Computed values

- CrO4Pd [Cmmm], spins 120° spiral: DFT-PBEsol V/N 9.9 Å^3/atom
- MgZnSeTe [R3m]: DFT-PBEsol V/N 27.4 Å^3/atom